DFT (r2SCAN) predicts that Al8Ge (space group I4/mmm) has a shear modulus of 31 GPa and a Young's modulus of 84 GPa.